Computed values

According to PET-OMAD-S (machine-learned potential), Hf<sub>5</sub>NbC<sub>3</sub> [P31m] has a ΔH<sub>f</sub> of -0.7 eV/atom. At the HSE level, CoAgSb<sub>6</sub> [R-3] shows a lowest zone-center optical phonon frequency (negative if imaginary) of 37.24 cm^-1.